Computed values

| Compound | Symmetry | Case | Theory | Energy of formation [eV per atom] |
|---|---|---|---|---|
| ZnWSiN<sub>4</sub> | R3 | - | r²SCAN | -0.67 |
| Ba3Sn3Bi4 | P21/m | - | r²SCAN | -0.62 |
| Ni<sub>4</sub>Sb<sub>5</sub>Te<sub>9</sub> | C2/m | NSP calculation | r2SCAN+rVV10 | -0.12 |
| SrInO2(NO2) | P21/c | - | r²SCAN | -1.63 |
| TaW<sub>2</sub>N<sub>5</sub> | Cmcm | - | r²SCAN | -0.41 |
| MnNb2N3 | P63/mcm | - | r²SCAN | -1.10 |
| ZnNbF<sub>6</sub> | Cmmm | - | r²SCAN | -2.94 |
| NiB<sub>8</sub> | P-1 | - | r²SCAN | 0.03 |
| CuPt3CrS5 | P1 | - | r2SCAN+rVV10 | -0.60 |
| Mn<sub>2</sub>SiTe<sub>4</sub> | I-4 | - | r2SCAN+rVV10 | -0.33 |
| Mn<sub>2</sub>GeWO<sub>6</sub> | P-1 | - | r2SCAN+U | -1.97 |
| Cr<sub>3</sub>Ge | P4/mmm | - | r²SCAN | 0.02 |